Simulation summary

Q: What does r2SCAN on HSE06 geometries give for a pair made of a Nb dopant on a Zr site and an O interstitial in monoclinic zirconium(IV) oxide (charge 0, spin 1/2, about C1 symmetry, nucleus: Zr with 8 O at 2.05 to 2.38 Å, 2.19 Å from the atom with the most spin) (remark: this charge is never the stable one; the isotropic part lacks core polarization; in a test radical the isotropic part was over 25% off the all-electron value)?
A: The ⁹¹Zr anisotropic hyperfine coupling constant b (A∥ = a + 2b) is 0.48 MHz.